Calculated properties

[r2SCAN+rVV10] bare Cu(111), H2 adsorbed on a full inhibitor layer of iodoethane (bound by EtI → C2H5* + I*; 2.7 per nm²), 1.48 nm² cell (remark: this method missed its lab check on layers' densities and losses): energy of molecular adsorption, with negative values meaning bound = -0.04 eV
[rev-vdW-DF2//r2SCAN+rVV10] clean (0001) facet of Ru, (cyclopentadienyl)tris(dimethylamido)hafnium adsorbed on a full inhibitor layer of (dimethylamino)trimethylsilane (bound by SiMe3(NMe2) → SiC5H14N* + ½ H2; 1.9 per nm²), less one molecule per cell,, 1.57 nm² cell (remark: not checked against measurements): energy of molecular adsorption, with negative values meaning bound = -1.67 eV
[optB88-vdW//r2SCAN+rVV10] clean (110) facet of Mo, bis(acetylacetonato)dioxomolybdenum adsorbed on a full inhibitor layer of bis(dimethylamino)dimethylsilane (bound by SiMe2(NMe2)2 → SiC6H17N2* + ½ H2; 2.0 per nm²), 1.54 nm² cell (remark: not checked against measurements; it binds more strongly between the inhibitors; the adsorbed precursor is ionized, so this holds only at about one per cell): energy of molecular adsorption, with negative values meaning bound = -1.37 eV
[HSE06-D3(BJ)//r2SCAN+rVV10] amorphous TiO2 with 4.1 OH per 100 Å² of surface, HfCl4 adsorbed on a full inhibitor layer of aniline (bound by aniline + OH* → C6H6N* + H2O; 2.7 per nm²), less one molecule per cell,, 1.46 nm² cell (remark: not checked against measurements; one patch of a glass that a learned potential made): energy of molecular adsorption, with negative values meaning bound = -2.74 eV